We ran PET-OMat-S (machine-learned potential) on Fe5Ir7 (space group Cmmm) (remark: not the ground state) and found that its compression modulus is 216 GPa.
When Pb_In (site 2 of 7) in ordered In0.875Ga0.125Se0.75S0.25 (space group P3m1) (1 out of 21) is calculated with LDA (remark: doubtful), the total magnetization of the cell is 0.067 Bohr magnetons and the max. atomic spin moment m_s is 0.010 Bohr magnetons.